Calculated properties

formula & symmetry & system & method & remark & result \\
\hline
intermetallic MnFe$_{4}$Ni & P$\bar{1}$ & neutral Fe vacancy (V$_{Fe}$) (next to 9 Fe, 1 Mn and 2 Ni), 36-atom cell, from the pure elements & DFT (PBEsol) & doubtful & formation energy 2.3 eV \\
AcAt$_{3}$ & P6$_{3}$/m & (0001) surface plane, 12.3 Å film & hybrid DFT (HSE06) & - & mean distance to the nearest neighbour 3.441 Å; distance between the film's outermost nuclei 10.58 Å; shortest distance between two atoms 3.379 Å \\
LaAgOSe & P4/nmm & (101) surface, 11.2 Å film & TASK & - & ionization energy 2.8 eV \\
rubidium strontium tin selenide Rb$_{2}$SrSn$_{2}$Se$_{4}$ & C2/m & (010) surface plane, 8.4 Å film & DFT (r2SCAN) & - & electron affinity 2.7 eV \\
niobium ruthenium germanide NbRuGe & P$\bar{6}$m2 & neutral Ru vacancy (V$_{Ru}$), 36-atom cell & vdW-DF3-opt2 & - & density of states within about 0.4 eV of the Fermi level 0.612 states/eV per atom \\
In$_{3}$Ga$_{4}$PAs$_{6}$ & Cm & Zn on the Ga site (Zn$_{Ga}$) (site 3 of 4), 1 in 12 & DFT (r2SCAN) & - & substitution energy 0.7 eV \\
intermetallic YRuSn$_{3}$ & I4mm & (100) surface plane, 4.7 Å film & DFT (PBEsol) & doubtful: the cells may differ in a second way, such as a distortion that only some of them made, so their differences needn't come from the stated change & work function 4.2 eV \\
intermetallic YSn$_{3}$ & - & film with its surfaces parallel to the (111) planes, about 11 Å thick & DFT (r2SCAN) & - & work function 3.9 eV \\
intermetallic AuCuIn & I4mm & - & optB88-vdW & - & density of states within about 0.2 eV of the Fermi level 0.286 states/eV per atom; mean Fermi velocity 11.44 10⁵ m/s \\
intermetallic MoRuAl & I4mm & (110) surface plane, 6.2 Å film & hybrid DFT (HSE06) & - & work function 4.5 eV \\
La2Rh3CuAl4 & P-4m2 & Pt substituting for Rh (4-fold site), 1 in 12 & DFT (r2SCAN) & - & substitution energy -0.6 eV \\
intermetallic Pt$_{5}$Cu$_{4}$ & I4/mmm & (100) surface plane, 16.1 Å film & r2SCAN+SOC & - & density of states within about 0.2 eV of the Fermi level 0.876 states/eV per atom \\
ordered PtS$_{1.5}$Se$_{0.5}$ & - & Sb on the S site (Sb$_{S}$) (site 3 of 3) in a sheet, 1 in 18 & hybrid DFT (HSE06) & doubtful: it includes the strain energy of another functional's geometry & substitution energy 1.4 eV \\
strontium copper nickel fluoride SrCuNiF$_{6}$ & C2 & (100) surface plane, 10.8 Å film & hybrid DFT (HSE06) & - & ionization energy 8.4 eV \\
intermetallic BaCuGa$_{2}$ & Cmcm & (001) surface plane, 14.2 Å film & r2SCAN+D3(BJ)-ATM & doubtful & density of states within about 0.2 eV of the Fermi level 0.443 states/eV per atom \\
hafnium chromium nitride Hf$_{2}$CrN$_{3}$ & Immm & - & DFT (r2SCAN) & - & density of states within about 0.4 eV of the Fermi level 0.290 states/eV per atom; spin polarisation near the Fermi level 1.56 %; largest spin moment on one atom 2.841 μB \\